| Crystal | System | Functional | Remark | Result |
|---|---|---|---|---|
| amorphous Ga-Zn mixed oxide with a molar Ga-to-Zn ratio of 5:1 | Ga atom (with a share of the trapped electrons; neighbours O at 1.83, 1.90 and 1.95 Å; nearest metal Ga at 2.43 Å; 3.82 Å from the defect) at interstitial H (charge -1; as a hydroxyl; nearest metals Ga at 2.4 Å, Ga at 2.5 Å, Ga at 2.8 Å, Ga at 3.0 Å and Ga at 3.2 Å) | r²SCAN ΔSCF | not checked against measurements; a learned potential made the glass; metals trap two of the electrons; includes a lasting rearrangement of the glass; without the cell's charged background, about 0.2 eV higher per unit of positive charge | core-level Ga 2p binding-energy shift (relative to its element's mean in the defect-free film) -1.00 eV |
| amorphous Ga-Zn mixed oxide with a molar Ga-to-Zn ratio of 1:1 | Ga atom (with a share of the trapped electrons; neighbours O at 1.94, 1.95, 2.03 and 2.05 Å; nearest metal Ga at 2.47 Å; 2.64 Å from the defect) at interstitial H (charge -1; as a hydroxyl; nearest metals Zn at 2.4 Å, Zn at 2.5 Å, Ga at 2.6 Å, Zn at 2.7 Å and Ga at 2.9 Å) | LAK ΔSCF on r²SCAN geometries | not checked against measurements; a learned potential made the glass; metals trap two of the electrons; without the cell's charged background, about 0.2 eV higher per unit of positive charge | core-level Ga 2p binding-energy shift (relative to its element's mean in the defect-free film) -0.41 eV |
| a-In–Ga–Zn–O with cation ratio In:Ga:Zn = 1:1:4 | Ga atom (with a share of the trapped electrons; neighbours O at 1.89, 1.91 and 1.94 Å; nearest metal Zn at 2.56 Å; 1.51 Å from the defect) at an O vacancy with one H 2.1 Å away (charge -1; as H on metal; the missing O was bonded to 1 Ga and 2 Zn; the metals nearest to the vacant site are Ga at 1.5 Å, Zn at 1.6 Å, Zn at 1.9 Å, Ga at 3.3 Å and Zn at 3.4 Å) | r²SCAN ΔSCF | not checked against measurements; a learned potential made the glass; it may ionize in a larger cell; metals trap two of the electrons, and in HSE06 such forms are almost never as stable as charge +1; without the cell's charged background, about 0.2 eV higher per unit of positive charge | core-level Ga 2p binding-energy shift (relative to its element's mean in the defect-free film) -0.30 eV |
| a-In–Ga–Zn–O with cation ratio In:Ga:Zn = 2:3:1 | Ga atom (neighbours O at 1.82, 1.86, 1.88 and 1.91 Å; nearest metal Zn at 2.98 Å; 2.56 Å from the defect) at interstitial H (charge +1; as a hydroxyl; nearest metals Ga at 2.4 Å, Ga at 2.5 Å, Ga at 2.6 Å, In at 2.8 Å and Zn at 2.8 Å) | r²SCAN ΔSCF | not checked against measurements; a learned potential made the glass; without the cell's charged background, about 0.2 eV higher per unit of positive charge | core-level Ga 2p binding-energy shift (relative to its element's mean in the defect-free film) 0.26 eV |
| amorphous In-Ga mixed oxide with a molar In-to-Ga ratio of 2:1 | Ga atom (neighbours O at 1.81, 1.84 and 1.90 Å; H at 1.66 Å; nearest metal In at 3.06 Å; 1.66 Å from the defect) at an O vacancy holding two H (charge +2; as one H on metal and a hydroxyl; the missing O was bonded to 2 In and 2 Ga; nearest metals Ga at 1.9 Å, In at 2.2 Å, In at 2.3 Å, Ga at 3.3 Å and Ga at 3.5 Å) | r²SCAN ΔSCF | not checked against measurements; a learned potential made the glass; without the cell's charged background, about 0.2 eV higher per unit of positive charge | core-level Ga 2p binding-energy shift (relative to its element's mean in the defect-free film) 0.23 eV |
| amorphous Ga-Zn mixed oxide with a molar Ga-to-Zn ratio of 1:2 | Ga atom (with a share of the trapped electrons; neighbours O at 1.83, 1.85 and 1.88 Å; nearest metal Zn at 2.70 Å; 1.62 Å from the defect) at an O vacancy (charge 0; the missing O was bonded to 1 Ga and 2 Zn; nearest metals Zn at 1.6 Å, Zn at 1.6 Å, Ga at 1.6 Å, Zn at 3.3 Å and Zn at 3.4 Å) | r²SCAN ΔSCF | not checked against measurements; a learned potential made the glass | core-level Ga 2p binding-energy shift (relative to its element's mean in the defect-free film) -0.57 eV |
| Si3N4/GaN (polar faces) | Ga atom (bonded to 1 H at 1.76 Å and 4 N at 2.00 to 2.01 Å; bonded to the added H; 4.0 Å into the GaN from the interface at the N face (000-1) of GaN) at interstitial H (charge -1; 4.6 Å into the GaN from the interface at the N face (000-1) of GaN) in a stack | r²SCAN ΔSCF on HSE06 geometries | atoms' shifts narrowly missed their lab check; one small model of the interface | core-level Ga 2p binding-energy shift (relative to the mean line inside the GaN without the defect) -0.69 eV |
| amorphous In-Ga-Zn oxide (In:Ga:Zn = 1:4:1) | Ga atom (neighbours O at 1.85, 1.89, 1.94 and 2.00 Å; H at 1.63 Å; nearest metal Ga at 3.09 Å; 1.63 Å from the defect) at interstitial H (charge -1; as H on metal; nearest metals Ga at 1.6 Å, Zn at 1.8 Å, Ga at 2.8 Å, Ga at 2.9 Å and Ga at 3.0 Å) | HSE06 ΔSCF on r²SCAN geometries | not checked against measurements; a learned potential made the glass; usually not the lowest form at this charge; without the cell's charged background, about 0.2 eV higher per unit of positive charge | core-level Ga 2p binding-energy shift (relative to its element's mean in the defect-free film) -0.93 eV |
| amorphous HfO2 on amorphous InGaZn4O7 | Ga atom (bonded to 3 O at 1.86 to 1.89 Å and 1 N at 1.93 Å; bonded to the added N; 0.4 Å into the amorphous InGaZn4O7 from the interface) at an O vacancy with added N (charge +1; 0.2 Å into the amorphous HfO2 from the interface) in a stack | PBEsol ΔSCF on HSE06 geometries | atoms' shifts narrowly missed their lab check; one small model of the interface | core-level Ga 2p binding-energy shift (relative to the same atom without the defect) -0.04 eV; initial-state part of the Ga 2p shift (relative to the same atom without the defect) 0.16 eV; final-state (screening) part of the Ga 2p shift (relative to the same atom without the defect) -0.20 eV |
| bilayer of a-SiO2 on top of a-InGaZnO4 | Ga atom (bonded to 4 O at 1.78 to 1.93 Å; 4.3 Å from the defect's centre; 1.1 Å into the amorphous InGaZnO4 from the interface) at C on O's site with added H (charge +5; 5.2 Å into the amorphous InGaZnO4 from the interface) in a stack | r²SCAN ΔSCF on HSE06 geometries | atoms' shifts narrowly missed their lab check; one small model of the interface; includes a wider rearrangement of the stack; an unsure alignment; atoms move off their sites | core-level Ga 2p binding-energy shift (relative to the same atom without the defect) 0.65 eV |
| gallium(III) nitride | F_N–S_N pair, charge +1, atom: Ga with 2 N at 1.96 Å, 1 S at 2.38 Å, 1 F at 2.41 Å and 1 Ga at 2.49 Å, 2.4 Å from the defect | r²SCAN ΔSCF | such values missed their lab check, which had only other elements | core-level Ga 2p binding-energy shift (relative to the perfect crystal) 0.17 eV; initial-state part of the Ga 2p shift (relative to the perfect crystal) 0.56 eV; final-state (screening) part of the Ga 2p shift (relative to the perfect crystal) -0.39 eV |
| amorphous In-Ga-Zn oxide (In:Ga:Zn = 1:2:1) | Ga atom (with a share of the trapped electrons; neighbours O at 1.89, 1.92 and 1.95 Å; nearest metal Ga at 2.46 Å; 4.03 Å from the defect) at interstitial H (charge -1; as a hydroxyl; nearest metals In at 2.7 Å, In at 2.9 Å, Ga at 3.1 Å, Ga at 3.2 Å and In at 3.2 Å) | LAK ΔSCF on r²SCAN geometries | not checked against measurements; a learned potential made the glass; metals trap two of the electrons, and in HSE06 such forms are almost never as stable as charge +1; includes a lasting rearrangement of the glass; without the cell's charged background, about 0.2 eV higher per unit of positive charge | core-level Ga 2p binding-energy shift (relative to its element's mean in the defect-free film) -0.23 eV |
| amorphous In-Ga mixed oxide with a molar In-to-Ga ratio of 1:2 | Ga atom (neighbours O at 1.80, 1.81, 1.83 and 1.93 Å; nearest metal Ga at 2.82 Å; 2.68 Å from the defect) at an O vacancy (charge +2; the missing O was bonded to 2 Ga; nearest metals Ga at 1.9 Å, Ga at 2.7 Å, Ga at 2.8 Å, In at 2.8 Å and Ga at 3.1 Å) | LAK ΔSCF on r²SCAN geometries | not checked against measurements; a learned potential made the glass; without the cell's charged background, about 0.2 eV higher per unit of positive charge | core-level Ga 2p binding-energy shift (relative to its element's mean in the defect-free film) -0.02 eV |
| SiO2/GaN (polar faces) | Ga atom (bonded to 2 N at 1.89 to 1.95 Å and 2 O at 1.96 to 2.00 Å; 2.0 Å from the defect's centre; 0.8 Å into the GaN from the interface at the Ga face (0001) of GaN) at an N vacancy (charge +1; 1.3 Å into the GaN from the interface at the Ga face (0001) of GaN) in a stack | HSE06 ΔSCF | atoms' shifts narrowly missed their lab check; one small model of the interface; atoms move off their sites | core-level Ga 2p binding-energy shift (relative to the same atom without the defect) 0.81 eV |
| Si3N4/Al0.25Ga0.75N (polar faces) | Ga atom (bonded to 1 H at 1.55 Å and 3 N at 1.98 to 1.99 Å; bonded to the added H; 0.7 Å into the Al0.25Ga0.75N from the interface at the metal face (0001) of Al0.25Ga0.75N) at interstitial H (charge -1; 0.9 Å into the amorphous Si3N4 from the interface at the metal face (0001) of Al0.25Ga0.75N) in a stack | HSE06 ΔSCF | atoms' shifts narrowly missed their lab check; one small model of the interface; a bond of the stack has broken | core-level Ga 2p binding-energy shift (relative to the mean line inside the Al0.25Ga0.75N without the defect) -0.82 eV |
| gallium(III) arsenide | Te_As–V_As pair, charge +2, atom: Ga with 2 As at 2.51 Å, 1 Ga at 2.83 Å and 1 Te at 2.94 Å, 1.9 Å from the defect | PBEsol ΔSCF on r²SCAN geometries | such values missed their lab check, which had only other elements; one k-point can split like atoms by about 0.3 eV; less sure, as charge may have moved towards the hole | core-level Ga 2p binding-energy shift (relative to the perfect crystal) 0.39 eV |
| pseudomorphic Al0.25Ga0.75N on GaN(0001) | Ga atom (bonded to 3 N at 1.94 Å; 2.0 Å from the defect's centre; 4.2 Å into the Al0.25Ga0.75N from the interface at the Ga face (0001) of GaN) at an N vacancy (charge +1; 3.5 Å into the Al0.25Ga0.75N from the interface at the Ga face (0001) of GaN) in a stack | HSE06 ΔSCF | atoms' shifts narrowly missed their lab check; one small model of the interface; the alloy is an ordered stand-in; includes this model's interface dipole | core-level Ga 2p binding-energy shift (relative to the mean line inside the GaN without the defect) 0.67 eV |
| a-In–Ga–Zn–O with cation ratio In:Ga:Zn = 3:1:1 | Ga atom (with a share of the trapped electrons; neighbours O at 1.90, 1.99, 2.02 and 2.04 Å; nearest metal In at 2.85 Å; 1.82 Å from the defect) at an O vacancy (charge 0; the missing O was bonded to 1 In and 2 Ga; nearest metals In at 1.4 Å, Ga at 1.8 Å, Ga at 2.3 Å, In at 3.5 Å and In at 3.5 Å) | r²SCAN ΔSCF | not checked against measurements; a learned potential made the glass; it may ionize in a larger cell | core-level Ga 2p binding-energy shift (relative to its element's mean in the defect-free film) -0.52 eV |
| non-crystalline Ga2O3 | Ga atom (neighbours O at 1.85, 1.86, 1.89 and 1.92 Å; nearest metal Ga at 2.80 Å; 3.62 Å from the defect) at interstitial H (charge +1; as a hydroxyl; nearest metals Ga at 2.3 Å, Ga at 2.3 Å, Ga at 2.5 Å, Ga at 2.5 Å and Ga at 3.1 Å) | HSE06 ΔSCF on r²SCAN geometries | not checked against measurements; a learned potential made the glass; without the cell's charged background, about 0.2 eV higher per unit of positive charge | core-level Ga 2p binding-energy shift (relative to its element's mean in the defect-free film) 0.15 eV |
| a-In–Ga–Zn–O with cation ratio In:Ga:Zn = 2:1:2 | Ga atom (neighbours O at 1.80, 1.84, 1.87 and 1.98 Å; nearest metal Zn at 2.89 Å), no defects, quench #6 | LAK ΔSCF on r²SCAN geometries | not checked against measurements; a learned potential made the glass | core-level Ga 2p binding-energy shift (relative to its element's mean in the defect-free film) 0.17 eV |
| Al2O3 on In0.5Ga0.5As(001) with cation termination | Ga atom (bonded to 1 F at 1.79 Å, 1 O at 1.89 Å and 2 As at 2.45 to 2.54 Å; bonded to the added F; 0.6 Å into the In0.5Ga0.5As from the interface) at a Ga dangling bond (backed by two As and one O) with added F (charge 0; 0.1 Å into the In0.5Ga0.5As from the interface) in a stack | PBEsol ΔSCF on HSE06 geometries | atoms' shifts narrowly missed their lab check; one small model of the interface; the alloy is an ordered stand-in | core-level Ga 2p binding-energy shift (relative to the same atom without the defect) 0.21 eV; initial-state part of the Ga 2p shift (relative to the same atom without the defect) -0.08 eV; final-state (screening) part of the Ga 2p shift (relative to the same atom without the defect) 0.29 eV |
| amorphous-Al2O3/β-Ga2O3(-201) stack | Ga atom (bonded to 3 O at 1.88 to 2.08 Å and 1 Ga at 2.61 Å; 1.5 Å from the defect's centre; 0.7 Å into the β-Ga2O3 from the interface) at an O vacancy (charge 0; 0.8 Å into the β-Ga2O3 from the interface) in a stack | r²SCAN ΔSCF on HSE06 geometries | atoms' shifts narrowly missed their lab check; one small model of the interface; the glass has partly ordered | core-level Ga 2p binding-energy shift (relative to the same atom without the defect) -0.86 eV |
| a-InGaZnO4 cooled at a rate of 270 × 10¹² K/s | Ga atom (with a share of the trapped electrons; neighbours O at 1.85 and 1.87 Å; H at 1.68 Å; nearest metal In at 2.62 Å; 1.59 Å from the defect) at an O vacancy with one H 2.7 Å away (charge -1; as H on metal; the missing O was bonded to 1 In, 1 Ga and 1 Zn; the metals nearest to the vacant site are In at 1.3 Å, Ga at 1.6 Å, Zn at 2.7 Å, In at 3.1 Å and Ga at 3.4 Å) | HSE06 ΔSCF on r²SCAN geometries | not checked against measurements; a learned potential made the glass; metals trap two of the electrons, and in HSE06 such forms are almost never as stable as charge +1; without the cell's charged background, about 0.2 eV higher per unit of positive charge | core-level Ga 2p binding-energy shift (relative to its element's mean in the defect-free film) -0.26 eV |
| a-In–Ga–Zn–O with cation ratio In:Ga:Zn = 4:1:1 | Ga atom (with a share of the trapped electrons; neighbours O at 1.82, 1.84 and 1.95 Å; nearest metal In at 2.60 Å; 1.47 Å from the defect) at an O vacancy with one H 3.2 Å away (charge -1; as H on metal; the missing O was bonded to 2 In, 1 Ga and 1 Zn; the metals nearest to the vacant site are Ga at 1.5 Å, In at 1.9 Å, In at 2.1 Å, Ga at 3.7 Å and In at 3.8 Å) | LAK ΔSCF on r²SCAN geometries | not checked against measurements; a learned potential made the glass; it may ionize in a larger cell; metals trap two of the electrons, and in HSE06 such forms are almost never as stable as charge +1; includes a lasting rearrangement of the glass; without the cell's charged background, about 0.2 eV higher per unit of positive charge | core-level Ga 2p binding-energy shift (relative to its element's mean in the defect-free film) -0.53 eV |